Relaxed structures from a DFT study of Si on C's site near the interface of SiO2 on 4H-SiC(1-100)

They can include metastable forms and reference structures, such as a clean host or a free molecule. Learned potentials proposed many of the starting structures, and made any amorphous part.

A periodic cell (C79H4O69Si113, charge +2), relaxed in r2SCAN:
265
Lattice="12.3112 0 0 0 10.0772 0 -0.1149 0.7693 25.09" pbc="T T T"
Si 7.596 5.184 0.118
Si 4.471 5.336 0.12
C 4.566 7.207 0.109
C 7.756 7.076 0.166
C 1.486 7.191 0.211
H 3.021 10.04 0.153
Si 10.804 5.17 0.299
Si 1.478 5.31 0.289
C 10.758 7.041 0.335
Si 5.845 2.807 0.86
C 6.014 4.654 0.975
Si 6.13 7.744 1.002
Si 0.041 2.657 1.139
Si 2.979 2.805 1.099
Si 9.484 2.815 1.071
C 9.165 4.6 1.092
Si 3.044 7.779 1.104
C 6.126 9.613 1.091
C 9.23 9.592 1.133
C -0.005 4.539 1.168
C 3.019 4.692 1.169
Si 9.227 7.717 1.171
Si 12.297 7.766 1.166
C 3.034 9.641 1.177
C 12.243 9.641 1.175
Si 1.502 0.194 2.037
Si 4.586 0.203 1.991
C 1.532 2.088 2.039
C 4.505 2.114 1.965
Si 7.555 2.109 2.028
Si 10.735 0.164 2.08
C 10.805 2.072 2.079
Si 7.666 10.009 2.057
C 6.153 7.12 2.826
Si 6.099 5.227 2.852
Si 9.204 5.232 2.924
Si 12.296 5.213 2.947
Si 3.047 5.267 2.934
C 9.221 7.112 2.936
C 12.293 7.111 2.928
C 3.059 7.154 2.898
Si 1.528 2.72 3.822
Si 4.579 2.73 3.771
C 1.521 4.607 3.836
C 4.593 4.611 3.789
C 10.739 4.597 3.814
C 7.655 4.675 3.833
Si 7.67 7.698 3.826
Si 10.76 7.741 3.833
Si 1.524 7.757 3.818
Si 4.61 7.763 3.767
C 1.508 9.645 3.814
C 10.743 9.635 3.844
C 4.607 9.659 3.782
Si 10.77 2.718 3.854
C 7.679 9.571 3.867
Si 7.719 2.84 4.074
Si -0.018 0.193 4.725
Si 3.06 0.194 4.693
Si 6.136 0.18 4.701
Si 9.212 0.178 4.741
C -0.01 2.091 4.715
C 3.065 2.092 4.689
C 6.116 2.086 4.697
C 9.254 2.086 4.782
Si 1.517 5.239 5.617
Si 4.598 5.242 5.579
Si 10.751 5.239 5.607
Si 7.673 5.273 5.631
C 1.521 7.132 5.599
C 4.611 7.138 5.558
C 7.679 7.136 5.614
C 10.755 7.129 5.604
Si -0.016 2.719 6.497
Si 3.055 2.72 6.47
Si 6.135 2.725 6.499
C 3.065 4.609 6.489
C 6.129 4.605 6.469
C 9.219 4.608 6.496
C 12.28 4.607 6.499
Si -0.019 7.753 6.505
Si 3.069 7.753 6.479
Si 6.138 7.762 6.481
Si 9.223 7.76 6.504
C -0.02 9.641 6.496
C 3.059 9.643 6.471
C 6.14 9.649 6.479
C 9.226 9.645 6.509
Si 9.25 2.72 6.551
C 4.595 2.087 7.333
C 1.515 2.09 7.359
C 7.68 2.093 7.366
C 10.781 2.097 7.426
Si 1.52 10.272 7.378
Si 4.596 10.268 7.359
Si 7.682 10.274 7.38
Si 10.768 10.275 7.409
Si 6.13 5.242 8.25
C 6.153 7.131 8.246
Si -0.037 5.239 8.291
Si 3.063 5.236 8.284
Si 9.223 5.245 8.284
C -0.027 7.13 8.287
C 3.073 7.13 8.265
C 9.224 7.134 8.274
Si 1.502 2.71 9.136
Si 4.605 2.721 9.099
Si 7.676 2.722 9.143
C 7.666 4.608 9.107
Si 4.629 7.744 9.149
C 4.607 9.628 9.125
C 7.691 9.647 9.149
Si 10.776 2.725 9.21
C 1.501 4.598 9.152
C 4.616 4.606 9.172
C 10.74 4.615 9.224
Si 1.525 7.753 9.158
Si 7.686 7.761 9.159
Si 10.745 7.758 9.195
C 1.514 9.64 9.155
C 10.769 9.647 9.182
C 3.062 2.056 9.923
C 6.121 2.083 9.969
C 9.21 2.091 10.035
Si 3.07 10.236 10.019
Si 6.139 10.275 10.006
C 0.003 2.106 10.123
Si -0.008 10.278 10.096
Si 9.231 10.28 10.059
Si 1.495 5.245 10.927
Si 7.652 5.25 10.858
C 1.53 7.135 10.933
C 4.674 7.126 10.932
C 7.69 7.145 10.938
Si 4.652 5.234 10.995
Si 10.737 5.266 11.034
C 10.722 7.157 11
Si 3.049 2.713 11.626
Si 6.071 2.689 11.724
Si 9.233 2.689 11.805
C 3.042 4.597 11.754
C 9.121 4.573 11.8
Si 3.119 7.707 11.785
Si -0.016 7.77 11.821
Si 6.183 7.811 11.84
C 3.086 9.578 11.799
C 6.15 9.689 11.771
C 9.233 9.701 11.844
Si 0.002 2.765 11.94
C 6.214 4.561 11.869
C -0.033 4.656 11.937
Si 9.187 7.823 11.885
C -0.008 9.633 11.886
C 4.525 2.098 12.602
C 1.622 2.053 12.666
C 7.609 2.124 12.652
C 10.745 2.09 12.731
Si 1.578 10.223 12.704
Si 4.601 10.284 12.668
Si 7.667 10.326 12.692
Si 10.777 10.29 12.806
O 8.709 4.936 13.164
O 3.294 6.933 13.234
O -0.058 7.112 13.319
Si 7.15 4.467 13.541
Si 2.998 5.344 13.469
O 6.39 7.488 13.46
O 8.978 7.552 13.509
Si 0.088 5.515 13.631
H 10.677 2.481 13.757
O 7.343 2.842 13.884
O 2.132 2.528 13.955
Si 3.776 2.779 14.146
H 4.638 9.822 14.07
O 1.57 5.25 14.205
O 1.727 9.712 14.226
O 7.621 9.709 14.199
O 4.017 4.406 14.33
Si 7.661 8.077 14.349
O 10.823 9.816 14.366
O 11.37 5.087 14.789
O 6.646 5.117 14.886
O 4.217 2.07 15.498
O 2.791 7.734 15.734
Si 1.755 8.989 15.674
O 7.645 7.786 15.934
Si 11.183 9.394 15.9
O 0.23 8.504 15.957
O 11.009 3.086 16.43
Si 11.32 4.675 16.357
Si 6.098 5.157 16.411
O 5.066 6.405 16.461
O 9.944 8.657 16.593
O 11.507 0.602 16.801
Si 3.976 7.52 16.835
O 2.269 10.091 16.756
Si 4.193 2.828 16.935
O 5.481 3.776 16.978
O 2.946 3.85 17.073
O 0.439 4.927 17.111
O 10.109 5.446 17.076
O 4.611 9.018 17.109
Si 8.499 8.334 17.243
O 7.408 5.269 17.298
Si 11.685 2.029 17.455
O 0.923 2.419 17.701
Si 3.572 10.141 17.735
Si 1.521 3.923 17.811
O 7.753 9.621 17.944
O 4.156 1.564 17.951
Si 8.798 5.527 18.022
O 3.224 7.089 18.211
O 8.68 7.137 18.357
O 11.011 2.148 18.914
O 8.906 4.356 19.159
O 3.161 9.579 19.203
O 1.789 4.339 19.349
Si 7.999 10.196 19.473
Si 3.31 7.997 19.551
O 9.576 9.787 19.591
O 7.873 1.775 19.76
O 4.797 7.753 20.135
Si 8.558 3.223 20.297
O 11.672 8.139 20.314
Si 11.269 2.146 20.511
O 2.07 7.579 20.477
O 7.001 9.306 20.459
Si 10.666 9.368 20.699
Si 1.177 4.331 20.838
O 0.184 3.069 21.004
Si 0.584 7.327 21.043
Si 6.103 8.047 21.028
O 11.539 10.702 21.017
O 9.889 2.752 21.102
O 0.354 5.721 21.054
O 6.946 6.662 21.193
O 7.779 4.153 21.425
O 2.409 4.14 21.916
O 9.673 8.984 21.919
Si 7.796 5.628 22.111
O 9.23 6.415 22.356
O 5.497 8.278 22.515
O 0.571 7.894 22.555
Si 9.362 7.897 23.027
O 2.915 8.929 23.054
Si 2.705 4.511 23.45
Si 4.451 8.899 23.547
Si 1.39 8.784 23.596
O 4.057 5.421 23.727
O 7.294 5.447 23.671
O 0.781 10.31 23.666
O 4.943 10.459 23.661
O 10.502 0.856 23.87
O 7.626 0.961 23.857
O 1.428 5.431 23.888
O 8.001 8.283 23.884
H 10.713 5.463 23.998
O 10.643 8.117 24.021
Si 11.993 1.034 24.538
Si 6.113 1.115 24.483
Si 9.073 1.175 24.568
O 5.744 2.718 24.55
O 2.808 3.276 24.553
O -0.099 2.66 24.759
O 9.141 2.824 24.758

A periodic cell (C79H4O69Si113, charge +3, net moment 1 μB), relaxed in r2SCAN:
265
Lattice="12.3112 0 0 0 10.0772 0 -0.1149 0.7693 25.09" pbc="T T T"
Si 7.599 5.176 0.108
Si 4.472 5.329 0.118
C 4.578 7.203 0.111
H 3.03 10.04 0.149
C 7.776 7.075 0.15
C 1.492 7.194 0.207
Si 10.797 5.169 0.289
Si 1.482 5.313 0.284
C 10.772 7.051 0.31
Si 5.838 2.795 0.845
Si 9.484 2.807 1.031
C 6.025 4.644 0.978
Si 6.13 7.745 1.011
Si 0.043 2.662 1.131
Si 2.982 2.807 1.096
C 9.172 4.602 1.078
Si 3.047 7.78 1.107
C 6.143 9.622 1.087
C 9.247 9.616 1.122
C -0.001 4.55 1.162
C 3.023 4.694 1.17
Si 9.224 7.735 1.179
Si -0.003 7.784 1.166
C 3.043 9.642 1.174
C 12.255 9.652 1.171
Si 1.51 0.201 2.036
Si 4.589 0.205 1.993
C 1.538 2.095 2.038
C 4.514 2.114 1.963
Si 7.583 2.126 1.998
Si 10.75 0.18 2.078
C 10.809 2.083 2.065
Si 7.675 9.999 2.055
C 6.156 7.12 2.825
Si 6.099 5.222 2.853
Si 9.2 5.226 2.913
Si 12.294 5.218 2.942
Si 3.046 5.268 2.934
C 9.223 7.115 2.93
C 12.292 7.117 2.922
C 3.06 7.155 2.899
Si 1.526 2.724 3.821
Si 4.582 2.729 3.778
Si 10.764 2.722 3.845
C 1.518 4.611 3.835
C 4.592 4.612 3.79
C 10.737 4.602 3.809
C 7.654 4.666 3.823
Si 7.667 7.7 3.827
Si 10.762 7.747 3.832
Si 1.524 7.761 3.819
Si 4.607 7.765 3.771
C 1.512 9.649 3.813
C 10.747 9.64 3.839
C 4.611 9.661 3.781
C 7.683 9.581 3.859
Si 7.698 2.815 4.063
Si -0.016 0.198 4.724
Si 3.06 0.198 4.695
Si 6.132 0.187 4.708
Si 9.218 0.184 4.74
C -0.014 2.095 4.711
C 3.063 2.095 4.69
C 6.106 2.09 4.719
C 9.251 2.089 4.777
Si 1.513 5.242 5.616
Si 4.595 5.242 5.58
Si 10.746 5.241 5.603
Si 7.667 5.265 5.625
C 1.519 7.134 5.599
C 4.609 7.139 5.559
C 7.677 7.135 5.609
C 10.753 7.131 5.602
Si -0.019 2.72 6.494
Si 3.053 2.721 6.473
Si 6.122 2.721 6.501
Si 9.244 2.719 6.546
C 3.061 4.61 6.49
C 6.125 4.606 6.472
C 9.216 4.609 6.495
C 12.275 4.608 6.498
Si -0.021 7.755 6.504
Si 3.066 7.756 6.48
Si 6.134 7.762 6.482
Si 9.221 7.76 6.501
C -0.02 9.643 6.495
C 3.059 9.644 6.473
C 6.14 9.648 6.48
C 9.224 9.645 6.507
C 4.588 2.09 7.345
C 1.511 2.092 7.361
C 7.676 2.094 7.369
C 10.777 2.096 7.425
Si 1.519 10.274 7.38
Si 4.595 10.272 7.364
Si 7.681 10.276 7.38
Si 10.766 10.274 7.407
Si 6.122 5.243 8.248
C 6.149 7.133 8.247
Si -0.039 5.239 8.289
Si 3.058 5.238 8.285
Si 9.216 5.245 8.28
C -0.031 7.13 8.288
C 3.069 7.132 8.267
C 9.219 7.134 8.273
Si 1.5 2.709 9.138
Si 4.592 2.722 9.1
Si 7.669 2.723 9.14
C 7.66 4.609 9.111
C 4.606 9.631 9.13
Si 10.781 2.721 9.204
C 1.496 4.599 9.155
C 4.611 4.61 9.178
C 10.732 4.611 9.227
Si 4.625 7.748 9.151
Si 1.522 7.755 9.16
Si 7.681 7.763 9.156
Si 10.74 7.754 9.192
C 1.513 9.641 9.158
C 10.768 9.644 9.184
C 7.689 9.651 9.152
C 3.058 2.06 9.932
C 6.116 2.088 9.972
C 9.209 2.092 10.035
Si 3.068 10.239 10.024
Si 6.137 10.28 10.007
C 0 2.104 10.127
Si -0.008 10.275 10.098
Si 9.232 10.274 10.056
Si 1.49 5.246 10.928
Si 7.629 5.256 10.851
C 1.524 7.136 10.937
C 4.669 7.134 10.936
C 7.683 7.148 10.94
Si 4.632 5.244 10.995
Si 10.747 5.254 11.03
C 10.713 7.146 11.002
Si 3.038 2.715 11.634
Si 6.046 2.7 11.715
Si 9.259 2.666 11.791
C 3.033 4.601 11.76
C 9.084 4.574 11.831
Si 3.112 7.712 11.792
Si -0.019 7.766 11.826
Si 6.178 7.816 11.846
C 3.085 9.582 11.805
C 6.152 9.704 11.779
C 9.237 9.698 11.845
Si 0.005 2.759 11.944
C 6.198 4.571 11.877
C -0.041 4.65 11.943
Si 9.182 7.818 11.886
C -0.009 9.629 11.888
C 4.52 2.105 12.612
C 1.62 2.051 12.676
C 7.587 2.142 12.661
C 10.741 2.084 12.737
Si 1.577 10.22 12.713
Si 4.596 10.29 12.678
Si 7.682 10.314 12.695
Si 10.783 10.278 12.813
O 8.707 4.915 13.17
O 3.288 6.937 13.239
O 12.241 7.109 13.322
Si 7.11 4.499 13.539
Si 2.989 5.35 13.477
O 6.39 7.486 13.464
O 8.97 7.533 13.506
Si 0.079 5.514 13.641
H 10.669 2.479 13.761
O 7.42 2.863 13.861
O 2.124 2.525 13.969
H 4.64 9.828 14.079
Si 3.764 2.785 14.16
O 1.561 5.251 14.21
O 1.725 9.703 14.231
O 7.633 9.707 14.2
O 4.011 4.412 14.333
Si 7.661 8.073 14.358
O 10.82 9.81 14.37
O 11.355 5.08 14.789
O 6.628 5.102 14.902
O 4.23 2.078 15.503
O 2.79 7.729 15.741
Si 1.753 8.983 15.683
O 7.644 7.779 15.937
Si 11.182 9.389 15.909
O 0.228 8.496 15.958
O 11.004 3.082 16.431
Si 11.316 4.671 16.362
Si 6.091 5.156 16.439
O 5.066 6.406 16.475
O 9.94 8.651 16.593
O 11.505 0.6 16.801
Si 3.97 7.519 16.849
O 2.265 10.089 16.76
Si 4.189 2.826 16.948
O 5.478 3.775 17.002
O 2.941 3.847 17.069
O 0.439 4.926 17.104
O 10.109 5.446 17.081
O 4.605 9.017 17.12
O 7.416 5.264 17.297
Si 8.499 8.329 17.25
Si 11.682 2.027 17.458
O 0.92 2.419 17.702
Si 3.564 10.138 17.745
Si 1.517 3.923 17.811
O 7.749 9.617 17.943
O 4.148 1.561 17.958
Si 8.802 5.524 18.03
O 3.219 7.085 18.222
O 8.678 7.133 18.364
O 11.007 2.144 18.915
O 8.908 4.353 19.166
O 3.15 9.576 19.211
O 1.784 4.344 19.347
Si 8.001 10.192 19.47
Si 3.306 7.995 19.561
O 9.579 9.781 19.583
O 7.876 1.769 19.759
O 4.796 7.757 20.142
Si 8.56 3.213 20.298
O 11.676 8.133 20.312
Si 11.271 2.143 20.512
O 2.074 7.573 20.496
O 7.008 9.3 20.461
Si 10.673 9.366 20.688
Si 1.176 4.329 20.837
O 0.186 3.064 21.005
Si 0.583 7.322 21.048
Si 6.109 8.041 21.023
O 11.543 10.697 21.014
O 9.89 2.744 21.106
O 0.352 5.717 21.065
O 6.954 6.655 21.18
O 7.776 4.139 21.427
O 2.412 4.137 21.913
O 9.677 8.978 21.91
Si 7.791 5.615 22.1
O 9.228 6.403 22.357
O 5.521 8.262 22.522
O 0.562 7.897 22.562
Si 9.362 7.887 23.004
O 2.931 8.911 23.049
Si 2.709 4.51 23.443
Si 4.467 8.889 23.539
Si 1.404 8.784 23.588
O 4.062 5.42 23.726
O 7.285 5.448 23.663
O 0.81 10.315 23.667
O 4.959 10.447 23.658
O 10.528 0.834 23.859
O 7.644 0.972 23.851
O 1.436 5.433 23.885
O 8.018 8.293 23.892
H 10.723 5.477 23.984
O 10.633 8.13 24.022
Si 12.015 1.039 24.528
Si 6.128 1.116 24.467
Si 9.101 1.193 24.539
O 5.741 2.714 24.535
O 2.815 3.278 24.552
O 9.21 2.839 24.696
O -0.084 2.664 24.752

A periodic cell (C79H4O69Si113, charge +3, net moment 1 μB), relaxed in r2SCAN:
265
Lattice="12.3112 0 0 0 10.0772 0 -0.1149 0.7693 25.09" pbc="T T T"
C 4.585 7.194 0.139
Si 7.599 5.172 0.171
Si 4.473 5.294 0.151
C 7.752 7.077 0.193
C 1.468 7.181 0.225
H 3.022 10.03 0.153
Si 1.453 5.295 0.314
C 10.724 7.015 0.372
Si 10.697 5.125 0.47
Si 5.91 2.743 0.963
C 6.055 4.585 1.037
Si 6.143 7.76 1.038
Si 2.977 2.797 1.098
Si 3.039 7.763 1.125
C 6.142 9.677 1.118
C 9.084 4.527 1.185
C 12.274 4.547 1.213
C 3.006 4.68 1.182
Si 9.197 7.721 1.215
Si 12.277 7.737 1.198
C 3.027 9.633 1.178
C 9.202 9.647 1.178
C 12.211 9.641 1.188
Si 12.248 2.692 1.27
Si 9.067 2.69 1.494
Si 4.567 0.199 2.018
C 1.499 2.08 2.013
C 4.53 2.101 1.974
Si 7.643 0.101 2.053
Si 1.5 0.186 2.051
Si 10.726 0.183 2.142
C 10.717 2.071 2.139
C 6.153 7.132 2.835
Si 6.1 5.23 2.889
C 3.052 7.15 2.908
Si 9.177 5.242 2.971
Si 12.285 5.224 3.002
Si 3.039 5.264 2.955
C 9.217 7.128 2.961
C 12.288 7.118 2.953
Si 1.524 2.721 3.839
Si 4.589 2.736 3.786
C 1.515 4.606 3.848
C 4.585 4.616 3.796
C 7.64 4.64 3.818
C 10.727 4.605 3.841
Si 7.664 7.745 3.816
Si 1.522 7.758 3.844
Si 4.6 7.764 3.788
C 1.502 9.647 3.817
C 4.601 9.657 3.787
C 7.68 9.674 3.821
Si 10.77 2.721 3.908
Si 7.771 2.786 3.903
Si 10.758 7.743 3.871
C 10.743 9.628 3.869
C 6.17 2.102 4.607
Si 3.056 0.197 4.708
Si 6.127 0.209 4.703
C -0.002 2.093 4.73
C 3.069 2.094 4.679
Si -0.016 0.195 4.751
Si 9.221 0.196 4.765
C 9.245 2.089 4.773
Si 1.513 5.241 5.642
Si 4.59 5.246 5.596
Si 10.743 5.244 5.639
Si 7.66 5.26 5.629
C 1.516 7.135 5.609
C 4.604 7.141 5.562
C 10.752 7.131 5.622
C 7.673 7.153 5.586
Si -0.017 2.724 6.521
Si 3.055 2.723 6.48
Si 6.152 2.73 6.461
C 3.061 4.61 6.494
C 6.124 4.612 6.464
C 9.206 4.617 6.498
C 12.277 4.611 6.51
Si -0.022 7.757 6.528
Si 3.064 7.757 6.496
Si 6.133 7.769 6.484
Si 9.216 7.763 6.516
C -0.023 9.644 6.506
C 3.054 9.646 6.473
C 9.218 9.647 6.51
C 6.14 9.658 6.463
Si 9.225 2.731 6.556
C 4.61 2.094 7.303
C 1.517 2.094 7.363
C 7.671 2.097 7.36
C 10.767 2.104 7.416
Si 1.518 10.277 7.395
Si 4.597 10.276 7.362
Si 7.675 10.28 7.39
Si 10.76 10.282 7.422
C 6.149 7.135 8.239
Si 3.06 5.238 8.3
Si 6.125 5.242 8.255
Si 9.213 5.249 8.297
Si 12.269 5.242 8.311
C -0.032 7.133 8.296
C 3.068 7.132 8.268
C 9.215 7.138 8.275
Si 1.5 2.713 9.15
Si 4.606 2.721 9.089
C 7.658 4.611 9.107
C 4.603 9.632 9.119
C 7.683 9.649 9.147
Si 7.667 2.725 9.15
Si 10.763 2.73 9.221
C 1.499 4.602 9.157
C 4.613 4.608 9.169
C 10.734 4.62 9.224
Si 4.626 7.747 9.154
Si 1.522 7.758 9.171
Si 7.678 7.764 9.167
Si 10.737 7.764 9.206
C 1.51 9.644 9.16
C 10.762 9.652 9.184
C 3.067 2.061 9.915
C 6.114 2.083 9.966
C 9.202 2.094 10.032
Si 3.069 10.241 10.024
Si 6.133 10.278 10.011
C -0.003 2.112 10.12
Si -0.015 10.286 10.102
Si 9.22 10.288 10.064
Si 1.492 5.248 10.938
Si 7.65 5.249 10.867
C 1.526 7.138 10.937
C 4.668 7.125 10.929
C 7.684 7.146 10.939
Si 4.653 5.232 11.001
Si 10.725 5.272 11.044
C 10.717 7.164 11.002
Si 3.046 2.71 11.627
Si 6.07 2.686 11.733
Si 9.215 2.696 11.817
C 3.041 4.598 11.755
C 9.126 4.573 11.789
Si 3.117 7.708 11.789
Si -0.022 7.78 11.821
Si 6.175 7.812 11.84
C 3.08 9.579 11.801
C 6.142 9.684 11.769
C 9.223 9.704 11.843
C 6.21 4.56 11.868
C -0.037 4.663 11.938
Si 9.179 7.829 11.888
C -0.013 9.64 11.887
Si -0.007 2.768 11.95
C 4.521 2.096 12.602
C 7.608 2.122 12.644
C 1.618 2.058 12.658
C 10.741 2.095 12.729
Si 1.573 10.23 12.705
Si 4.597 10.284 12.669
Si 7.651 10.334 12.691
Si 10.764 10.299 12.8
O 8.7 4.951 13.158
O 3.293 6.932 13.236
O -0.058 7.122 13.319
Si 7.158 4.454 13.542
Si 2.998 5.342 13.473
O 6.379 7.49 13.46
O 8.972 7.562 13.511
Si 0.088 5.525 13.628
H 10.671 2.483 13.756
O 7.306 2.839 13.894
O 2.126 2.534 13.955
Si 3.771 2.776 14.143
H 4.633 9.819 14.069
O 1.567 5.256 14.209
O 1.723 9.716 14.231
O 7.607 9.713 14.199
O 4.013 4.404 14.339
Si 7.649 8.082 14.341
O 10.812 9.807 14.358
O 11.366 5.114 14.793
O 6.654 5.127 14.883
O 4.194 2.059 15.5
O 2.785 7.723 15.739
Si 1.75 8.98 15.67
O 7.638 7.786 15.931
Si 11.179 9.379 15.882
O 0.226 8.488 15.952
Si 11.323 4.68 16.348
O 11.023 3.086 16.401
Si 6.096 5.144 16.396
O 5.061 6.389 16.466
O 9.944 8.658 16.605
O 11.513 0.59 16.783
Si 3.974 7.507 16.83
O 2.26 10.068 16.774
Si 4.198 2.818 16.931
O 5.493 3.757 16.968
O 2.966 3.859 17.098
O 0.44 4.925 17.116
O 10.112 5.426 17.097
O 4.612 9.003 17.116
Si 8.494 8.328 17.23
O 7.397 5.264 17.304
Si 11.706 2.022 17.404
O 0.939 2.41 17.673
Si 3.574 10.13 17.734
Si 1.526 3.917 17.794
O 4.155 1.554 17.952
Si 8.787 5.529 18.012
O 7.747 9.613 17.951
O 3.232 7.074 18.218
O 8.675 7.137 18.358
O 11.032 2.144 18.875
O 8.879 4.364 19.175
O 3.184 9.567 19.216
O 1.761 4.31 19.354
Si 3.323 7.984 19.548
Si 7.979 10.19 19.468
O 9.559 9.802 19.622
O 7.833 1.773 19.759
O 4.8 7.72 20.167
Si 8.53 3.213 20.274
O 11.673 8.129 20.312
Si 11.276 2.116 20.455
O 2.081 7.567 20.488
O 6.998 9.301 20.476
Si 10.665 9.355 20.694
Si 1.159 4.323 20.832
O 0.139 3.071 21.039
Si 0.591 7.322 21.033
Si 6.105 8.043 21.041
O 11.549 10.689 21.012
O 9.871 2.685 21.053
O 0.346 5.716 21.074
O 6.976 6.671 21.247
O 7.83 4.136 21.481
O 2.38 4.128 21.931
O 9.703 8.963 21.944
Si 7.809 5.622 22.151
O 9.261 6.383 22.441
O 5.504 8.294 22.536
O 0.572 7.892 22.553
Si 9.383 7.89 23.06
O 2.912 8.947 23.1
Si 2.683 4.501 23.458
Si 10.549 3.391 23.62
Si 1.384 8.763 23.609
Si 4.456 8.895 23.569
O 4.032 5.415 23.747
O 7.314 5.431 23.718
O 0.745 10.306 23.672
O 4.936 10.471 23.694
O 10.454 0.949 23.846
O 7.625 0.984 23.861
O 1.38 5.385 23.92
O 8.022 8.296 23.918
O 10.66 8.12 24.062
H 10.624 5.217 24.167
Si 6.11 1.117 24.503
Si 11.957 0.956 24.572
Si 9.022 1.15 24.635
O 5.866 2.742 24.623
O 2.792 3.254 24.551
O 11.958 2.726 24.732
O 9.196 2.856 24.869
